Q: What does SevenNet-0 (machine-learned potential) give for a Se substitutional on P (Se_P) (site 7 of 8) in YTh3P8 (space group Pm) (1 in 16)?
A: The substitution energy is -1.33 eV.

Q: What does r2SCAN+rVV10 give for As substituting for Te in WZrS2Te2 (space group P-6m2) (1 in 8) (remark: doubtful: it includes the strain energy of another functional's geometry)?
A: The substitution energy is 0.74 eV.

Q: What does DFT (r2SCAN) give for a Bi substitutional on Ge (Bi_Ge) in ordered Ge0.5Si0.5C (space group P-4m2) (1 in 8) (remark: doubtful: it includes the strain energy of another functional's geometry)?
A: The substitution energy is 4.91 eV.

Task: estimate the DFT (r2SCAN) result for a Hg substitutional on Al (Hg_Al) in Ga3AlAs3Sb (space group Amm2) (1 in 4).
Answer: substitution energy 1.63 eV

Q: What does DFT (PBEsol) give for an O substitutional on N (O_N) (next to 3 Hf and 3 Nb) in Hf2Zr2NbN5 (space group R3m) (1 in 20) (remark: doubtful: it includes the strain energy of another functional's geometry)?
A: The substitution energy is -0.93 eV.

Q: What does DFT (PBE) give for a Te substitutional on Cl (Te_Cl) in lithium tetrachlorozincate (space group I41/amd) (1 in 16) (remark: doubtful: it includes the strain energy of another functional's geometry)?
A: The substitution energy is 3.30 eV.

Q: What does DFT (r2SCAN) give for an Al substitutional on Hg (Al_Hg) (next to 3 Se and 1 Te) in ordered HgSe0.5Te0.5 (space group R3m) (1 in 14)?
A: The substitution energy is -0.94 eV.

Q: What does DFT (PBEsol) give for a Sn substitutional on Ge (Sn_Ge) (6-fold site) in spinel germanium nitride (1 in 12) (remark: doubtful)?
A: The substitution energy is 1.15 eV.